Calculated properties

formula & case & method & remark & result \\
\hline
amorphous InGaZnO4 (cooled at 270 K/ps) & O atom (bonded to 2 In, 1 Ga and 1 Zn at 1.89 to 2.35 Å), defect-free, quenched sample 3 & HSE06 on r²SCAN geometries & such values missed their lab check; a learned potential made the glass; the sign means little, as η is near 1 & quadrupole coupling C_Q of ¹⁷O 3.19 MHz \\
gas-phase reaction ReO3(OEt) → ReO3 + OEt & - & a collision-limit estimate on PBE0-D3(BJ) & not checked against measurements & log10 of an upper bound on the high-pressure rate constant in s⁻¹ (200 °C) -23.9; log10 of an upper bound on the high-pressure rate constant in s⁻¹ (300 °C) -16.3; log10 of an upper bound on the high-pressure rate constant in s⁻¹ (400 °C) -11.0 \\
reaction CCHCHCHCC* + O* → CCHCCHCC* + OH* on the Ru(10-15) surface & - & harmonic transition-state theory on rev-vdW-DF2 & this method missed its lab check on barriers; the barrier may be too low, as DFT didn't follow the whole path; the barrier may be far too high, as the path may not begin at the reactant's lowest pose & log10 of the forward rate constant in s⁻¹ (200 °C, per site at unit coverages) -10.2; log10 of the forward rate constant in s⁻¹ (300 °C, per site at unit coverages) -6.1; log10 of the forward rate constant in s⁻¹ (400 °C, per site at unit coverages) -3.1; log10 of the backward rate constant in s⁻¹ (300 °C, per site at unit coverages) 0.9 \\
defect complex of an oxygen vacancy and an added fluorine atom near the a-Al2O3/a-SiO2 heterointerface & 0.6 Å into the a-Al2O3 from interface 1 & HISS & one site in one model; includes a wider rearrangement of the stack; not checked against measurements & binding energy (positive if bound) relative to a free F atom (Fermi level at the CBM of amorphous Al2O3) 6.13 eV \\
rhombohedral molybdenum disulfide & titanium in an interstitial position, at the chemical-potential limit giving the lowest formation energy, Δμ(Ti) = -1.96 eV (elemental reference) & r²SCAN+rVV10 with HSE06 band edges & a lower state may be missing; an unsure finite-size correction; not checked against measurements & formation energy with Fermi level at valence band top (charge +3) 0.86 eV \\
H-transfer step from adsorbed CH3CCHCCH to the Mo(321) surface, CH3CCHCCH* → CH2CCHCCH* + H* & - & harmonic transition-state theory on RPBE//rev-vdW-DF2 & - & log10 of the forward rate constant in s⁻¹ (200 °C) 8.1; log10 of the forward rate constant in s⁻¹ (300 °C) 8.9; log10 of the forward rate constant in s⁻¹ (400 °C) 9.4; log10 of the backward rate constant in s⁻¹ (300 °C, per site at unit coverages) 7.0 \\
4L WS2 (AbA/CaC/AbA/BaB) & stacking written from the bottom layer up, anion sites capitalized & r²SCAN+rVV10 & - & lattice constant (fixed at the lone layer's) 3.173 Å \\
gaseous ZrF4(py)⁺ & doublet, in loosely held pieces, cation of: tetrafluoro(pyridine)zirconium & ωB97X-D3(BJ) & - & zero-point energy 2.631 eV \\